DFT results

Within rev-vdW-DF2, the band of the bend of CH bonded to two C and Mo (the lower in wavenumber of 2 such; one mode per cell) at the reacting site after the step RuCp2 → Ru(C5H5)* + C5H5* on bare Mo(110) (1.1 nm² cell) (remark: such values missed their lab check in r2SCAN+rVV10; the product may have lower forms) is found to have a harmonic wavenumber of 646 cm-1.